Computed values

Q: What does r2SCAN give for V5Mn4Ir intermetallic (No. 123)?
A: The elastic tensor component C11 is 211 GPa, the elastic tensor component C12 is 54.5 GPa, the elastic tensor component C13 is 76.2 GPa, the elastic tensor component C33 is 184 GPa, the elastic tensor component C44 is 100 GPa and the elastic tensor component C66 is 94.2 GPa.